Simulation summary

Calculations on GeAs2S2Te2 (Cm, No. 8) with PBEsol yield a lattice constant a of 13.00 Å, a lattice constant b of 5.493 Å, a lattice constant c of 11.20 Å, a density of 5.035 g/cm³, a mean distance to the nearest neighbour of 2.439 Å and a β of the conventional cell of 116.6 °.